According to r2SCAN+D3(BJ), ordered InSe0.25S0.75 (P-3m1, No. 164) ((0001) in-plane biaxial strain of -1%) has a hole effective mass (harmonic mean over directions) of 0.347 m0, an E(ε) − E(0) of 1.714 meV per atom and a direction-averaged in-plane stress σip (positive for tension) of -0.991 GPa.